Computed values

formula  space group  case  method  calculated largest E_g near the Fermi energy [eV]  calculated energy gap between occupied and unoccupied states [eV]  measured
Sn3SiO8  Cmmm  -  WC  0.661  0.661  -
W3MoS2Se6  P3m1  neutral S_Se center (site 3 of 6), 36-atom cell  optB88-vdW  0.548  0.548  -
ScInO3  R-3  neutral V_In center, 40-atom cell  revTPSS  2.721  0.482  -
ordered Ga0.2Al0.8Sb  Cm  Te_Sb center (next to 4 Al), 1 in 15  DFT-r2SCAN  1.216  0.000  Ga0.2Al0.8Sb (alloy, F-43m): band gap = 1.49 eV (300 K, cast ingot, p-type 8.6e17 to 2.8e18 cm-3, optical)
ordered Ge0.25Si0.75O2  Cmmm  neutral V_O center (site 2 of 3), 24-atom cell  DFT-r2SCAN  3.385  3.385  -
O3-type sodium chromium disulfide  R-3m  -  DFT (LDA)  0.758  0.758  -
MgCdZn4O6  P3m1  neutral V_O center (site 3 of 6), 36-atom cell  DFT (LDA)  0.583  0.583  -
potassium monofluorophosphate  Pnma  neutral V_K center (8-fold site), 28-atom cell  optB86b-vdW  4.798  0.000  -